Computed values

With DFT-PBEsol, we obtain for beryllium at the bismuth position (Be_{Bi}) in Bi₂O₂Te (bismuth oxytelluride) in I4/mmm (1 in 10) a density of states within about 0.4 eV of the Fermi level of 0.151 states/eV per atom.
With DFT-PBEsol, we obtain for neutral palladium on the scandium site (Pd_{Sc}) in Sc₂Pd₈Te in P4/mmm (33-atom cell) a density of states within about 0.4 eV of the Fermi level of 0.476 states/eV per atom.